Calculated properties

We ran transition-state theory on HSE06-D3(BJ)//r2SCAN+rVV10 on the reaction [C4H9S]* + HfCl4 → Cl* + [C4H9S]HfCl3 at a full inhibitor layer of butanethiol (bound by BuSH + OH* → C4H9S* + H2O; 3.1 per nm²) on amorphous Ta2O5 with 4.7 OH per nm² (1.27 nm² cell, gas at 10 Pa) (remark: not checked against measurements; a lower path may exist; from a constrained structure, not a true saddle; one patch of a glass that a learned potential made; the products lie above the transition state; the slab has a lower form; the top may be a constrained point on the way into the layer; with estimated vibrations) and found that its log10 of the rate constant of the reaction from the adsorbed state in s⁻¹ (250 °C) is 1.2.